[hybrid DFT (HSE06)] PdAu2Zn [P4mm]: density of states N(E) averaged over approximately E_F ± 0.2 eV = 0.232 states/eV per atom, average Fermi velocity = 11.12 10⁵ m/s
[AM05] Cu2ZnAl2Se5 [Cm]: direction-averaged hole mass m_h (harmonic mean) = 0.654 mₑ